Computed values

We ran DFT-r2SCAN on an O atom (of a hydroxyl; neighbours Zn at 2.05 Å (which has 3 O), In at 2.14 Å (5 O); H at 0.973 Å; 0.97 Å from the defect) at interstitial H (charge -1; as a hydroxyl; nearest metals Zn at 2.6 Å, In at 2.8 Å, Ga at 2.9 Å, Ga at 2.9 Å and In at 3.1 Å) in underdense amorphous InGaZnO₄ of density 5.53 g/cm³ (remark: not checked against measurements; a learned potential made the glass; it may ionize in a larger cell; metals trap two of the electrons, and in HSE06 such forms are almost never as stable as charge +1; without the cell's charged background, about 0.2 eV higher per unit of positive charge; with the core hole its sign may differ) and found that its initial-state O 1s binding-energy shift (relative to its element's mean in the defect-free film) is -0.14 eV and its initial-state O 1s binding-energy shift (relative to the same atom without the defect) is -0.19 eV.